DFT results

Al₃As₂Sb [Pm], neutral H in an interstitial position (Hᵢ), 48-atom cell, chemical potentials of the pure elements / PET-OMat-S (machine-learned potential) / formation energy 1.1 eV
CaYIr2Ga [C2], neutral Ir vacancy, 35-atom cell, from the pure elements / r2SCAN+SOC (remark: doubtful: it includes the strain energy of another functional's geometry) / formation energy 1.8 eV
VPd14Ga [P4/mmm], neutral Pd vacancy (site 5 of 5), 32-atom cell, from the pure elements / PBEsol / formation energy 1.5 eV
AlPt₄Sr₂Si₃ [P4̄m2], neutral Pt vacancy (VPt) (site 1 of 3), 30-atom cell, chemical potentials of the pure elements / PBEsol / formation energy 1.9 eV
NiIr₂ScB [P4/mmm], neutral Ni antisite on the Sc site (NiSc), 30-atom cell, chemical potentials of the pure elements / PBEsol / formation energy 4.8 eV
Mo2Ir3B5 [Imm2], neutral B vacancy (site 3 of 3), 50-atom cell, from the pure elements / PET-OMAD-S (machine-learned potential) / formation energy 2.4 eV
Co₃Fe [P4/nmm], neutral Co vacancy (VCo) (next to 9 Co and 5 Fe), in the iron-rich limit, using a cell of 32 atoms / PET-OMat-S (machine-learned potential) / formation energy 1.4 eV
AlAu₃Ba₄ [Pmm2], neutral Ba vacancy (VBa) (site 3 of 4), 32-atom cell, chemical potentials of the pure elements / HSE06 (remark: doubtful: it includes the strain energy of another functional's geometry) / formation energy 1.5 eV
Zn₃Rb₂O₄ [C2/c], neutral Rb vacancy (VRb), 36-atom cell, chemical potentials of the pure elements / MACE-MPA-0+D3(BJ) (machine-learned potential) / formation energy 2.3 eV
Ga7AlN5P3 [Pm], neutral N interstitial, 32-atom cell, from the pure elements / r²SCAN / formation energy 2.5 eV
ZnIr₃ [P6̄m2], neutral Ir vacancy (VIr) (next to 9 Ir and 3 Zn), in the iridium-rich limit, using a cell of 36 atoms / PBEsol / formation energy 1.8 eV
In₄Co₂Sc₃ [P6̄], neutral Sc antisite on the In site (ScIn) (10-fold site), 27-atom cell, chemical potentials of the pure elements / HSE06 (remark: doubtful: it includes the strain energy of another functional's geometry) / formation energy 0.0 eV
Al₇Pd₂Hf₃ [C2/m], neutral Pd antisite on the Hf site (PdHf) (20-fold site), 36-atom cell, chemical potentials of the pure elements / r²SCAN / formation energy 1.9 eV
Rh₅Mo₃ [Amm2], neutral Mo vacancy (VMo) (site 3 of 3), in the molybdenum-rich limit, using a cell of 32 atoms / MACE-MPA-0 (machine-learned potential) / formation energy 2.3 eV
Sn₄Ge₄SeTe₇ [P1], neutral Sn antisite on the Te site (SnTe) (site 6 of 7), 32-atom cell, chemical potentials of the pure elements / PBEsol (remark: doubtful) / formation energy 1.0 eV
Zr2Co6B [Fm-3m], neutral Zr-on-Co antisite, 36-atom cell, from the pure elements / HSE06 (remark: doubtful: it includes the strain energy of another functional's geometry) / formation energy 1.7 eV